Relaxed structures from a DFT study of the reaction OH* → O* + H* (ligand's decomposition on a metal; following H2O → OH* + H) on bare Co(0001)

They can include metastable forms and reference structures, such as a clean host or a free molecule. Learned potentials proposed many of the starting structures, and made any amorphous part.

A slab (Co64HO, net moment 115.3 μB), relaxed in r2SCAN+rVV10 with the first 32 atoms held:
66
Lattice="9.8533 0 0 -4.9267 8.5332 0 0 0 20" pbc="T T F"
Co 0 1.422 6
Co 2.463 1.422 6
Co 4.927 1.422 6
Co 7.39 1.422 6
Co -1.232 3.555 6
Co 1.232 3.555 6
Co 3.695 3.555 6
Co 6.158 3.555 6
Co -2.463 5.689 6
Co 0 5.689 6
Co 2.463 5.689 6
Co 4.927 5.689 6
Co -3.695 7.822 6
Co -1.232 7.822 6
Co 1.232 7.822 6
Co 3.695 7.822 6
Co 1.232 0.711 8.001
Co 3.695 0.711 8.001
Co 6.158 0.711 8.001
Co 8.622 0.711 8.001
Co 0 2.844 8.001
Co 2.463 2.844 8.001
Co 4.927 2.844 8.001
Co 7.39 2.844 8.001
Co -1.232 4.978 8.001
Co 1.232 4.978 8.001
Co 3.695 4.978 8.001
Co 6.158 4.978 8.001
Co -2.463 7.111 8.001
Co 0 7.111 8.001
Co 2.463 7.111 8.001
Co 4.927 7.111 8.001
Co 1.224 3.558 10.043
Co 3.691 3.558 10.043
Co -0.007 5.691 10.043
Co 4.922 5.691 10.043
Co 1.226 7.827 10.043
Co 3.69 7.827 10.043
Co 0.006 1.418 10.056
Co 2.458 1.419 10.116
Co 4.908 1.418 10.058
Co 7.384 1.43 10.054
Co -1.241 3.557 10.055
Co 6.156 3.557 10.055
Co -2.469 5.707 10.058
Co 2.458 5.692 10.064
Co -3.695 7.828 10.116
Co -1.243 7.829 10.117
Co 6.146 0.716 11.972
Co 8.623 0.716 11.972
Co -0.004 2.84 11.971
Co 4.92 2.84 11.973
Co 7.385 2.847 11.988
Co 2.459 2.895 11.966
Co -1.242 4.985 11.973
Co 1.221 4.977 11.976
Co 3.697 4.976 11.978
Co 6.159 4.985 11.974
Co 0.037 7.089 11.965
Co 2.459 7.121 11.976
Co 4.881 7.09 11.966
Co 1.203 0.727 12.116
Co 3.713 0.726 12.119
Co -2.467 7.087 12.119
O 2.457 0.004 13.468
H 2.455 0.006 14.43

A slab (Co64HO, net moment 114.9 μB), relaxed in r2SCAN+rVV10 with the first 32 atoms held:
66
Lattice="9.8533 0 0 -4.9267 8.5332 0 0 0 20" pbc="T T F"
Co 0 1.422 6
Co 2.463 1.422 6
Co 4.927 1.422 6
Co 7.39 1.422 6
Co -1.232 3.555 6
Co 1.232 3.555 6
Co 3.695 3.555 6
Co 6.158 3.555 6
Co -2.463 5.689 6
Co 0 5.689 6
Co 2.463 5.689 6
Co 4.927 5.689 6
Co -3.695 7.822 6
Co -1.232 7.822 6
Co 1.232 7.822 6
Co 3.695 7.822 6
Co 1.232 0.711 8.001
Co 3.695 0.711 8.001
Co 6.158 0.711 8.001
Co 8.622 0.711 8.001
Co 0 2.844 8.001
Co 2.463 2.844 8.001
Co 4.927 2.844 8.001
Co 7.39 2.844 8.001
Co -1.232 4.978 8.001
Co 1.232 4.978 8.001
Co 3.695 4.978 8.001
Co 6.158 4.978 8.001
Co -2.463 7.111 8.001
Co 0 7.111 8.001
Co 2.463 7.111 8.001
Co 4.927 7.111 8.001
Co 0.001 1.418 10.07
Co 2.45 1.417 10.071
Co 4.92 1.426 10.055
Co 7.384 1.426 10.055
Co -1.24 3.557 10.051
Co 1.226 3.56 10.057
Co 3.691 3.558 10.051
Co 6.152 3.559 10.055
Co -2.473 5.702 10.07
Co -0.005 5.691 10.057
Co 2.456 5.691 10.057
Co 4.924 5.703 10.071
Co -3.701 7.825 10.103
Co -1.248 7.824 10.07
Co 1.226 7.828 10.051
Co 3.7 7.823 10.07
Co 3.723 0.732 11.973
Co 6.153 0.705 11.983
Co 8.584 0.733 11.971
Co -0.006 2.852 11.975
Co 2.46 2.852 11.976
Co 4.913 2.852 11.984
Co 7.393 2.852 11.983
Co 6.153 4.943 11.973
Co -1.232 4.977 11.975
Co 1.227 4.98 11.987
Co 3.687 4.977 11.976
Co 0 7.112 11.975
Co 2.454 7.112 11.975
Co 1.226 0.776 12.068
Co -2.413 7.082 12.068
Co 4.867 7.083 12.068
O -3.699 7.824 13.384
H -3.698 7.822 14.345

A slab (Co64HO, net moment 115 μB), relaxed in r2SCAN+rVV10 with the first 32 atoms held:
66
Lattice="9.8533 0 0 -4.9267 8.5332 0 0 0 20" pbc="T T F"
Co 0 1.422 6
Co 2.463 1.422 6
Co 4.927 1.422 6
Co 7.39 1.422 6
Co -1.232 3.555 6
Co 1.232 3.555 6
Co 3.695 3.555 6
Co 6.158 3.555 6
Co -2.463 5.689 6
Co 0 5.689 6
Co 2.463 5.689 6
Co 4.927 5.689 6
Co -3.695 7.822 6
Co -1.232 7.822 6
Co 1.232 7.822 6
Co 3.695 7.822 6
Co 1.232 0.711 8.001
Co 3.695 0.711 8.001
Co 6.158 0.711 8.001
Co 8.622 0.711 8.001
Co 0 2.844 8.001
Co 2.463 2.844 8.001
Co 4.927 2.844 8.001
Co 7.39 2.844 8.001
Co -1.232 4.978 8.001
Co 1.232 4.978 8.001
Co 3.695 4.978 8.001
Co 6.158 4.978 8.001
Co -2.463 7.111 8.001
Co 0 7.111 8.001
Co 2.463 7.111 8.001
Co 4.927 7.111 8.001
Co -0.008 1.424 10.051
Co 2.458 1.427 10.057
Co 4.923 1.424 10.051
Co 7.384 1.426 10.056
Co -1.241 3.568 10.07
Co 1.228 3.558 10.057
Co 3.688 3.558 10.057
Co 6.156 3.569 10.071
Co -2.468 5.691 10.103
Co -0.016 5.69 10.07
Co 2.458 5.695 10.051
Co 4.932 5.69 10.069
Co -3.693 7.817 10.069
Co -1.245 7.817 10.071
Co 1.225 7.825 10.056
Co 3.689 7.826 10.055
Co 1.226 0.718 11.975
Co 3.692 0.718 11.976
Co 6.145 0.719 11.984
Co 8.625 0.719 11.983
Co -0.001 2.844 11.974
Co 2.459 2.847 11.987
Co 4.919 2.844 11.976
Co 7.386 2.81 11.973
Co 1.232 4.978 11.974
Co 3.686 4.979 11.975
Co 0.028 7.132 11.973
Co 2.458 7.104 11.983
Co 4.889 7.133 11.971
Co -1.181 4.948 12.07
Co 6.099 4.95 12.067
Co -2.469 7.176 12.067
O -2.468 5.691 13.385
H -2.473 5.694 14.346

A slab (Co64HO, net moment 114.9 μB), relaxed in r2SCAN+rVV10 with the first 32 atoms held:
66
Lattice="9.8533 0 0 -4.9267 8.5332 0 0 0 20" pbc="T T F"
Co 0 1.422 6
Co 2.463 1.422 6
Co 4.927 1.422 6
Co 7.39 1.422 6
Co -1.232 3.556 6
Co 1.232 3.556 6
Co 3.695 3.556 6
Co 6.158 3.556 6
Co -2.463 5.689 6
Co 0 5.689 6
Co 2.463 5.689 6
Co 4.927 5.689 6
Co -3.695 7.822 6
Co -1.232 7.822 6
Co 1.232 7.822 6
Co 3.695 7.822 6
Co 1.232 0.711 8.001
Co 3.695 0.711 8.001
Co 6.158 0.711 8.001
Co 8.622 0.711 8.001
Co 0 2.844 8.001
Co 2.463 2.844 8.001
Co 4.927 2.844 8.001
Co 7.39 2.844 8.001
Co -1.232 4.978 8.001
Co 1.232 4.978 8.001
Co 3.695 4.978 8.001
Co 6.158 4.978 8.001
Co -2.463 7.111 8.001
Co 0 7.111 8.001
Co 2.463 7.111 8.001
Co 4.927 7.111 8.001
Co -0.007 1.426 10.055
Co 2.464 1.418 10.069
Co 4.912 1.418 10.071
Co 7.383 1.425 10.056
Co -1.238 3.559 10.055
Co 1.222 3.558 10.051
Co 3.688 3.561 10.057
Co 6.154 3.558 10.051
Co -2.467 5.703 10.07
Co -0.01 5.703 10.07
Co 2.458 5.692 10.057
Co 4.919 5.692 10.057
Co -3.691 7.823 10.069
Co -1.238 7.826 10.103
Co 1.215 7.824 10.07
Co 3.688 7.829 10.05
Co 1.194 0.733 11.971
Co 6.186 0.734 11.974
Co 8.616 0.705 11.983
Co 0.003 2.853 11.984
Co 2.457 2.852 11.975
Co 4.923 2.851 11.976
Co 7.376 2.853 11.984
Co -1.237 4.944 11.973
Co 1.23 4.977 11.975
Co 3.69 4.982 11.987
Co 6.149 4.977 11.975
Co 2.463 7.113 11.975
Co 4.916 7.113 11.974
Co 3.688 0.776 12.068
Co -2.522 7.084 12.068
Co 0.05 7.082 12.067
O -1.236 7.825 13.386
H -1.233 7.821 14.347

A slab (Co64HO, net moment 116 μB), relaxed in r2SCAN+rVV10 with the first 32 atoms held:
66
Lattice="9.8533 0 0 -4.9267 8.5332 0 0 0 20" pbc="T T F"
Co 0 1.422 6
Co 2.463 1.422 6
Co 4.927 1.422 6
Co 7.39 1.422 6
Co -1.232 3.556 6
Co 1.232 3.556 6
Co 3.695 3.556 6
Co 6.158 3.556 6
Co -2.463 5.689 6
Co 0 5.689 6
Co 2.463 5.689 6
Co 4.927 5.689 6
Co -3.695 7.822 6
Co -1.232 7.822 6
Co 1.232 7.822 6
Co 3.695 7.822 6
Co 1.232 0.711 8.001
Co 3.695 0.711 8.001
Co 6.158 0.711 8.001
Co 8.622 0.711 8.001
Co 0 2.844 8.001
Co 2.463 2.844 8.001
Co 4.927 2.844 8.001
Co 7.39 2.844 8.001
Co -1.232 4.978 8.001
Co 1.232 4.978 8.001
Co 3.695 4.978 8.001
Co 6.158 4.978 8.001
Co -2.463 7.111 8.001
Co 0 7.111 8.001
Co 2.463 7.111 8.001
Co 4.927 7.111 8.001
Co 1.229 3.557 10.04
Co 3.696 3.558 10.048
Co -0.004 5.693 10.041
Co 4.921 5.692 10.037
Co 1.23 7.828 10.049
Co 3.691 7.822 10.038
Co 0.011 1.416 10.06
Co 2.465 1.414 10.113
Co 4.908 1.415 10.068
Co 7.382 1.425 10.058
Co -1.244 3.553 10.051
Co 6.152 3.555 10.057
Co -2.467 5.709 10.061
Co 2.458 5.69 10.053
Co -3.689 7.829 10.106
Co -1.242 7.833 10.115
Co 6.156 0.708 12.011
Co 8.612 0.712 11.962
Co 4.921 2.848 12.012
Co -0.008 2.851 11.968
Co 2.45 2.882 11.957
Co 7.392 2.85 11.985
Co -1.232 4.973 11.97
Co 1.227 4.978 11.97
Co 3.698 4.973 11.964
Co 6.152 4.974 11.964
Co 0.023 7.085 11.959
Co 2.458 7.12 11.964
Co 4.891 7.093 11.955
Co 1.19 0.739 12.136
Co -2.463 7.066 12.139
Co 3.722 0.728 12.21
H 5.033 1.486 13.097
O -2.528 8.501 13.302

A slab (Co64HO, net moment 115.1 μB), relaxed in r2SCAN+rVV10 with the first 32 atoms held:
66
Lattice="9.8533 0 0 -4.9267 8.5332 0 0 0 20" pbc="T T F"
Co 0 1.422 6
Co 2.463 1.422 6
Co 4.927 1.422 6
Co 7.39 1.422 6
Co -1.232 3.556 6
Co 1.232 3.556 6
Co 3.695 3.556 6
Co 6.158 3.556 6
Co -2.463 5.689 6
Co 0 5.689 6
Co 2.463 5.689 6
Co 4.927 5.689 6
Co -3.695 7.822 6
Co -1.232 7.822 6
Co 1.232 7.822 6
Co 3.695 7.822 6
Co 1.232 0.711 8.001
Co 3.695 0.711 8.001
Co 6.158 0.711 8.001
Co 8.622 0.711 8.001
Co 0 2.844 8.001
Co 2.463 2.844 8.001
Co 4.927 2.844 8.001
Co 7.39 2.844 8.001
Co -1.232 4.978 8.001
Co 1.232 4.978 8.001
Co 3.695 4.978 8.001
Co 6.158 4.978 8.001
Co -2.463 7.111 8.001
Co 0 7.111 8.001
Co 2.463 7.111 8.001
Co 4.927 7.111 8.001
Co -0.001 1.423 10.051
Co 2.468 1.417 10.065
Co 4.919 1.418 10.06
Co 7.386 1.421 10.051
Co -1.233 3.559 10.051
Co 1.227 3.561 10.059
Co 3.692 3.559 10.052
Co 6.16 3.555 10.052
Co -2.464 5.697 10.06
Co -0.005 5.697 10.073
Co 2.46 5.69 10.064
Co 4.922 5.689 10.052
Co -3.688 7.821 10.065
Co -1.228 7.82 10.095
Co 1.222 7.822 10.073
Co 3.688 7.823 10.059
Co 1.194 0.733 11.969
Co 6.186 0.743 11.967
Co 8.619 0.699 11.975
Co 7.384 2.848 11.978
Co 0.009 2.853 11.975
Co 2.46 2.856 11.966
Co 4.924 2.856 11.968
Co -1.246 4.937 11.966
Co 1.238 4.973 12.009
Co 3.705 4.971 11.987
Co 6.147 4.974 11.969
Co 2.471 7.108 12.009
Co 4.915 7.109 11.967
Co 3.699 0.761 12.065
Co -2.505 7.082 12.065
Co 0.034 7.091 12.109
H 1.329 6.344 13.037
O -1.284 7.852 13.211
